Simulation summary

r²SCAN predicts that InTaO4 in Cmmm has an electron mass (along c) of 0.51 m_e, an electron mass (along a) of 0.95 m_e and an electron mass (along b) of 1.3 m_e. r²SCAN+U gives FeNbO3F in P21/m an electron mass (along b) of 1.1 m_e. r²SCAN predicts that Ba(PF6)Cl in R3m has an electron mass (in the ab plane) of 0.49 m_e and an electron mass (along c) of 1.1 m_e. r²SCAN+U gives Li4AgCrCl8 in Cmmm an electron mass (along a) of 2.5 m_e and an electron mass (along c) of 4.1 m_e. r²SCAN+rVV10 gives LiTlAl2Br8 in P-3 an electron mass (in the ab plane) of 1.3 m_e and an electron mass (along c) of 2.9 m_e. r²SCAN+rVV10 predicts that Cs3RuCl6 in C2/m has an electron mass (along b) of 11 m_e, an electron mass (at 2° from [10−1]) of 18 m_e and an electron mass (at 24° from the normal to the ab plane) of 38 m_e. r²SCAN+U predicts that CoSn2O5 in Cmcm has an electron mass (along c) of 0.28 m_e, an electron mass (along a) of 0.29 m_e and an electron mass (along b) of 0.31 m_e. r²SCAN gives InS in R3m an electron mass (in the ab plane) of 0.29 m_e and an electron mass (along c) of 0.64 m_e. In the lab, InS (orthorhombic, Pnnm) shows an electron mass of 0.4 m_e. r²SCAN+rVV10 predicts that C12H13Cl3O in P21 has an electron mass (along b) of 1.8 m_e and an electron mass (along [101]) of 15 m_e. r²SCAN+rVV10 gives RbCeSnSe3 in P21/m an electron mass (along b) of 0.17 m_e, an electron mass (along a) of 1.1 m_e and an electron mass (normal to the ab plane) of 3.4 m_e. r²SCAN gives CaYCuS3 in Cmcm an electron mass (along a) of 0.41 m_e, an electron mass (along c) of 1.2 m_e and an electron mass (along b) of 1.4 m_e. r²SCAN gives Cs2RbF3 in I4/mmm an electron mass (in the ab plane) of 0.46 m_e and an electron mass (along c) of 0.45 m_e.